According to r2SCAN+rVV10, a surface Co atom (bonded to 7 Si, and to Si of the adsorbate; 0.6 Å below the adsorbate-free surface's top heavy atom) beside intact adsorbed Si(OEt)4 on CoSi2(111) without adsorbates, its outer trilayer consisting of one Co plane between two Si planes (surface coverage 0.91 nm⁻²) has a shortest bond length Co-Si of 2.25 Å, a longest bond length Co-Si of 2.34 Å and a bond length Co-Si (to the adsorbate) of 2.33 Å.